{"formula": "monoclinic Au2In2O3Se3", "sg": "C2", "xc": "HSE06@PBE", "computed E_gap [eV]": 0.5}
{"formula": "tetragonal Ti2SrSnO6", "sg": "P4mm", "xc": "PW91", "remark": "doubtful", "directionally averaged hole effective mass (harmonic mean) [mₑ]": 0.743}
{"formula": "spinel Cr2ZnO4", "xc": "DFT (PBE)", "remark": "not the ground state", "max. atomic spin moment m_s [Bohr magnetons]": 2.614}
{"formula": "tetragonal PbGeTi2O6", "sg": "I4mm", "case": "-1% equibiaxial strain in (001)", "xc": "DFT (PBE)", "remark": "doubtful", "average electron effective mass [mₑ]": 1.29}
{"formula": "trigonal Sn2Si3C5", "sg": "P3m1", "xc": "PET-OMat-S (machine-learned potential)", "c44 [GPa]": 105.6}
{"formula": "tetragonal NdNaO2", "sg": "I41/amd", "xc": "DFT (r2SCAN)", "remark": "doubtful: it includes the strain energy of another functional's geometry", "formation energy per atom [eV per atom]": -2.9}
{"formula": "monoclinic Sn2MoS6", "sg": "C2/m", "case": "-1.2% equibiaxial strain in (001)", "xc": "rev-vdW-DF2", "maximum distance from Sn to its first-shell neighbors [Å]": 2.641, "out-of-plane strain normal to (001) [%]": 0.593}
{"formula": "monoclinic FeLiS2O8", "sg": "C2/m", "case": "+1.5% equibiaxial strain in (100)", "xc": "DFT (PBE)", "total magnetic moment per atom [μB per atom]": 0.4}
{"formula": "trigonal AlGa3N4", "sg": "P3m1", "xc": "PET-OMAD-S (machine-learned potential)", "remark": "without LO-TO splitting", "highest Γ-point phonon frequency [cm⁻¹]": 748}
{"formula": "orthorhombic FeMo2", "sg": "Fmmm", "case": "+3% uniaxial deformation along [001]", "xc": "DFT (PBE)", "remark": "doubtful", "DOS near E_F (about ±0.2 eV) [states/eV per atom]": 0.692, "average Fermi velocity [10⁵ m/s]": 5.254, "strain-induced change in total energy [meV per atom]": 8.976}
{"formula": "orthorhombic HfSnO4", "sg": "Cmmm", "case": "constrained to the SnGeO4 lattice", "xc": "HSE06@PBE", "computed minimum direct band gap [eV]": 5.202}
{"formula": "H2CdO2", "case": "2D form, +2% in-plane biaxial strain", "xc": "DFT (PBEsol)", "remark": "without LO-TO splitting", "highest Γ-point phonon frequency [cm⁻¹]": 3762}